Computed values

* tetragonal CuCd2AlSe4 in No. 121, carriers: electrons, per-atom: 0.05: DFT (r2SCAN) superconducting temperature with 0.05 electrons per atom in r2SCAN 0.0 K, superconducting temperature by anisotropic theory with 0.05 electrons per atom in r2SCAN 0.0 K, electron-phonon coupling λ with 0.05 electrons per atom in r2SCAN 0.32, logarithmic mean energy of the phonons that couple with 0.05 electrons per atom in r2SCAN 9.1 meV
* cubic Hf2ZrN4 in No. 227, carriers: electrons, per-atom: 0.05: DFT (r2SCAN) superconducting temperature with 0.05 electrons per atom in r2SCAN 0.0 K, superconducting temperature by anisotropic theory with 0.05 electrons per atom in r2SCAN 0.0 K, electron-phonon coupling λ with 0.05 electrons per atom in r2SCAN 0.22, logarithmic mean energy of the phonons that couple with 0.05 electrons per atom in r2SCAN 36.9 meV
* BiInSi2Te6 in P312, carriers: electrons, per-atom: 0.05: DFT (r2SCAN) superconducting temperature with 0.05 electrons per atom in r2SCAN 0.2 K, superconducting temperature by anisotropic theory with 0.05 electrons per atom in r2SCAN 0.2 K, electron-phonon coupling λ with 0.05 electrons per atom in r2SCAN 0.35, logarithmic mean energy of the phonons that couple with 0.05 electrons per atom in r2SCAN 8.3 meV
* cubic NaTlMg6Se2S6 in No. 225, carriers: electrons, per-atom: 0.05: DFT (r2SCAN) superconducting temperature with 0.05 electrons per atom in r2SCAN 9.1 K, superconducting temperature by anisotropic theory with 0.05 electrons per atom in r2SCAN 9.1 K, electron-phonon coupling λ with 0.05 electrons per atom in r2SCAN 0.92, logarithmic mean energy of the phonons that couple with 0.05 electrons per atom in r2SCAN 12.9 meV